{"formula": "YScO3 (yttrium scandate)", "sg": "R-3", "case": "(10-11) surface plane, 9.1 Å thick", "xc": "HSE03+SOC", "remark": "doubtful: it includes the strain energy of another functional's geometry", "surface energy per unit area [J/m²]": 1.73}
{"formula": "AlAu6Y (010)", "sg": "C2/m", "case": "4.3 Å thick", "xc": "HSE", "remark": "doubtful: it includes the strain energy of another functional's geometry", "surface energy per unit area [J/m²]": 0.89}